Simulation summary

Formula & Symmetry & System & Functional & Remark & Result \\
\hline
transition state of the gas-phase silylation Ru(CH3)Cp(CO)2 + SiH4 → Ru(SiH3)Cp(CO)2 + CH4 & - & singlet-state reaction & ωB97X-D3(BJ) & - & d(Ru–C) of the breaking bond 2.17 Å; MBO of the breaking Ru–C bond 0.81; d(H–Si) of the breaking bond 1.90 Å; MBO of the breaking H–Si bond 0.27; incipient Ru–Si bond distance 2.40 Å; Mayer's bond order for the nascent ruthenium-silicon bond 0.82 \\
hexagonal PdLi & No. 187 & - & RPBE + Boltzmann transport with electron-phonon scattering & the same calculation in r2SCAN missed its lab check on Hall coefficients for a constant mean free path; so anisotropic that a polycrystal's value can lie far from the mean & ordinary R$_H$ at 295 K (H ∥ a, low-field limit, negative if electron-like) -1.88 ×10⁻¹⁰ m³/C; 295 K low-field ordinary Hall coefficient (B along c, electrons negative, holes positive) -1.35 ×10⁻¹⁰ m³/C; orientationally averaged weak-field ordinary Hall coefficient at 295 K -1.70 ×10⁻¹⁰ m³/C; phonon-limited μ$_H$ at 295 K (from directional averages) 50 cm²/(V s) \\
N dopant at the O site of amorphous In-Ga-O with cation ratio In:Ga = 1:1 & - & for E$_F$ at the conduction band minimum and ½N$_2$ and ½O$_2$ reservoirs, at the oxygen site formerly bound to gallium at 1.82 and 2.01 Å and indium at 2.16 and 2.20 Å & HSE & a learned potential made the glass; not checked against measurements, and a related check on crystals missed; one site in one model & E$_{form}$, charge state +1 4.37 eV \\
Si(100)-(2×1):F with one F per dimer atom & - & etch step (*Ge)2(*GeF)SiF + HF(g) → (*Ge)(*GeF)SiF2 + *GeH (HF breaking the Si-Ge back bond; Ge in place of three of the site's Si neighbours), in-plane cell area of 1.18 nm² & r²SCAN+rVV10 & this method missed its lab check on barriers & forward barrier from the adsorbed state 1.44 eV; saddle-point energy relative to the separated-reactant asymptote 1.03 eV; reverse activation barrier 1.75 eV \\
atomic N adsorbed on θ-TaN(0001), with a full layer of NH in the places of the next N & - & coverage 1.12 per nm² & r²SCAN+rVV10 & not checked against measurements; an idealized termination; a bond of the surface opens & E$_{ads}$ (negative for stable adsorption) -3.42 eV; E(adsorbate/surface) − E(surface) − ½E(N$_2$) 1.37 eV \\
α-quartz SiO2 & P3221 & interstitial H, net spin 0 μB at charge +1 and 1 μB at charge 0 & r²SCAN & a lower electronic state was found; one charge is never the lowest (negative U); such values missed their lab check & relaxation energy in charge state +1, from the equilibrium geometry of charge state 0 4.87 eV \\
rhombohedral GaInZnO$_4$ & No. 160 & Sb-on-In substitution (Sb$_\text{In}$), orientationally averaged, ordered configuration, 1×10²⁰ cm⁻³ defects in the +2 charge state, without scattering by free carriers & HSE06 (partly with r²SCAN force constants) + T-matrix and Boltzmann transport & the same calculation in r2SCAN missed its lab check on dopants that give free carriers; the defect's scattering is probably a little low; the real, disordered material conducts heat much less well & κ$_{lat}$(200 K) 38.4 W m⁻¹ K⁻¹; κ$_{lat}$(400 K) 16.5 W m⁻¹ K⁻¹; κ$_{lat}$(600 K) 10.5 W m⁻¹ K⁻¹ \\
a-Y$_2$Si$_2$O$_7$ & - & reaction Si-O + H2O → Si-OH + H-O of one molecule with one Si-O bond, at one 1.64 Å bond picked as typical, with the attacked Si bonded to 4 O, and the leaving O to 1 Si and 2 Y at angles of 97° and 124° to the bond, at the transition state & r²SCAN+rVV10 & a learned potential made the glass; other bonds change too; the highest of 2 saddles; a higher saddle may lie on the way & imag. freq. (rest of host fixed) 220 cm⁻¹; Si–O distance for the scissile bond (attacked to departing atom) 1.74 Å; distance between the attacked Si and the O of the molecule 2.21 Å; distance between the O of the molecule and the transferred H 1.51 Å; interatomic distance between the departing O and the migrating H 1.02 Å \\
gas-phase reaction CoCl2(SMe2) → CoCl2 + Me2S & - & - & CCSD(T)//PBE0-D3(BJ) & - & bond dissociation enthalpy, ΔH_298 91.4 kJ/mol \\
amorphous mixed oxide of indium, gallium and zinc in the atomic proportions 1:3:6 & - & Ga atom (bonded to 5 O; 3.63 Å from the defect) at interstitial H (charge -1; as a hydroxyl; nearest metals Zn at 2.3 Å, Zn at 2.4 Å, Ga at 2.4 Å, Zn at 2.7 Å and Zn at 2.9 Å) & LAK on r²SCAN geometries & such values missed their lab check; a learned potential made the glass; metals trap two of the electrons, and in HSE06 such forms are almost never as stable as charge +1 & gallium-71 quadrupolar coupling C_Q -18.7 MHz \\
OSG (SiCOH) with one methyl group per Si atom (modeled as Si$_{22}$C$_{22}$O$_{33}$H$_{66}$) & - & one CH4 molecule, transition-state structure in one cell's limiting constriction, whose centre lies 1.79 Å from the nearest atom of the undistorted network, shortest contact 2.25 Å from guest H to host O & r²SCAN+rVV10 & the glass is a bond-switching model; one of the path's saddles is unconfirmed, so the barrier may be too low; a lower path may be missing & maximum guest harmonic frequency in the frozen-host approximation 3190 cm⁻¹; harmonic vibrational frequency of the guest's 2nd highest mode with the glass atoms frozen 3180 cm⁻¹; 3rd highest harmonic vibrational wavenumber of the guest in the rigid glass 3160 cm⁻¹; guest harm. vib. freq. (4th highest, glass fixed) 3040 cm⁻¹; guest harm. vib. freq. (5th highest, glass fixed) 1550 cm⁻¹; guest harm. vib. freq. (6th highest, glass fixed) 1550 cm⁻¹ \\
reaction of [Cu(H$_2$O)$_6$]²⁺ with C$_2$H$_3$N$_3$ in water to give [Cu(C$_2$H$_3$N$_3$)(H$_2$O)$_5$]²⁺ and H$_2$O & - & ligand, in any protonation state: 1,2,3-triazole & r²SCAN-D4/SMD//B3LYP-D4 with 12 explicit outer waters & the same calculation in ωB97M-V/SMD missed its lab check; the method's mean absolute error on like measurements is 1.9 log units & decadic logarithm of the complexation constant at 25 °C 2.9 \\
gas-phase dissociation c-C4H7F → C4H6F (SMILES F[C]1CCC1) + H & - & parent molecule: fluorocyclobutane & CCSD(T)//ωB97X-D3(BJ) & not checked against measurements & dissociation energy at 0 K 4.24 eV \\
polar orthorhombic (Pca21) ZrO2 with Sc on 6.25% of the cation sites and Mo on 3.12% of the cation sites & - & stress-free, one quasi-random Zr29Sc2MoO64 cell, single domain, axis 1 the long one and 3 along the polarization as counted from fluorite & GGA-PBEsol & not checked against measurements & stiffness coefficient C11 333 GPa; stiffness coefficient C22 361 GPa; stiffness coefficient C33 353 GPa; stiffness coefficient C23 118 GPa; stiffness coefficient C13 98 GPa; stiffness coefficient C12 129 GPa \\
Gd-doped monoclinic HfO$_2$ (P21/c) with Gd on 12.5% of cation sites and charge-compensating vacancies on 3.12% of O sites & - & epitaxially strained to the (111) plane of the polar phase at +2% biaxial strain, in its own lowest-energy orientation, single Hf$_{28}$Gd$_4$O$_{62}$ SQS & r²SCAN & not checked against measurements & direction-averaged clamped-strain static permittivity 18.5; static ε^S$_{33}$ in the film frame, long axis at ~55° and twofold axis at ~55° to the film normal, normal within the obtuse monoclinic angle 19.1; ⟨ε$_∞$⟩ 4.56; smallest principal value of ε$_r$^S (static) 15.8; intermediate principal static dielectric constant (strain-clamped) 19.2; highest principal static k value at fixed strain 20.6 \\
first transition state in the aqueous cleavage of the Si-Si bond of SiH(SiH3)2-SiH3 (a cluster model of silicon) by two HF & - & 3 further explicit waters, etchant at 1 mol/L, its parts already together, associative path; at this point: Si-F forms and 2 H transfers & B3LYP-D4/C-PCM & - & silicon–silicon separation along the bond to the leaving group 2.341 Å; magnitude of the imaginary wavenumber 104 cm⁻¹; Si···F distance for the bond being formed 2.078 Å; angle between the incoming and leaving groups at the reaction center 89 deg \\
atomic F adsorbed on Si-terminated tetragonal MoSi2(112) precovered with 9.7 F per nm² & - & 1.24 nm² cell & RPBE//rev-vdW-DF2 & the same calculation in rev-vdW-DF2 missed its lab check on clean surfaces; the surface itself rearranges; may include a further rebuilding of the surface & adsorption energy (negative values indicate binding) -4.15 eV; coverage-induced change in adsorption energy from the clean surface (positive if weaker) 1.07 eV \\
clean copper (111) surface & - & methoxo(methyl)bis(methylcyclopentadienyl)hafnium adsorbed on a full inhibitor layer of ethanol (bound by EtOH → C2H5O* + ½ H2; 4.7 per nm²), supercell area of 1.48 nm² & transition-state theory on r²SCAN+rVV10 & not checked against measurements; with estimated vibrations & 150 °C rate constant for desorption as the intact molecule, as log10(k/s⁻¹) 12.5 \\
aqueous-phase scission of the gallium–oxygen bond in Ga(OH)$_2$(H$_2$O)-OGa(OH)$_2$(H$_2$O) (a molecular model for Ga$_2$O$_3$) by H$_3$PO$_4$ & - & 1 M etchant, 3 more waters treated explicitly, bond from the metal to the incoming group forms first & ωB97M-V/C-PCM//B3LYP-D4 & this method missed its lab check; the change with temperature is unreliable; the metal has fewer neighbors than in many solids, so may react far more easily than its film; the metal may hold too few waters; ωB97M-V's barriers on metals are below measured ones; forms with a further bridge, which can be much lower, were left out & base-10 logarithm of the per-bond Eyring rate in s⁻¹ at 80 °C and an etchant concentration of 1 mol L⁻¹ 6.2; base-10 logarithm of the per-bond Eyring rate in s⁻¹ at 160 °C and an etchant concentration of 1 mol L⁻¹ 7.4 \\
orthorhombic PtY$_2$ & No. 62 & r2SCAN-relaxed structure, b < a < c & r²SCAN & - & mean Fermi velocity v$_F$ 2.70 ×10⁵ m/s \\
NO adsorbed on Mo(111) & - & A = 1.2 nm² & rev-vdW-DF2 & the surface itself rearranges; at best metastable in rev-vdW-DF2; a forced packing, past saturation & work function for an areal density of 17.5 adsorbates per nm² 6.06 eV; q$_{Bader}$ per adsorbate (average, 17.5 nm⁻²) -0.72 e \\
gaseous Si(OH)(OSiH3)3 & - & - & ωB97X-D3(BJ) & - & permanent electric dipole moment (μ) 0.85 D \\
a free-standing (011) film of 8 cation layers cut from polar orthorhombic (Pca21) HfO2 & - & polar axis c, bare, faces named by its polarization as cut & LDA on r²SCAN+rVV10 geometries & not checked against measurements & parent-crystal ΔE vs. bulk monoclinic (P21/c) 48.6 meV per cation \\
zincblende ZnS & No. 216 & Sn-on-Zn substitution (Sn$_\text{Zn}$), total spin moment of 1 μB in the +1 charge state and 0 μB in the 0 charge state & HSE & such barriers missed their lab check, and real ones can be far lower & classical electron-capture energy barrier from the crossing of the configuration-coordinate curves, initial charge +1 0.88 eV; Marcus barrier for conduction-band electron capture by the +1 charge state 0.34 eV; classical h⁺ capture barrier (CCD curve crossing, q$_{initial}$ = 0) 0.78 eV; Marcus barrier for valence-band hole capture by the 0 charge state 0.59 eV \\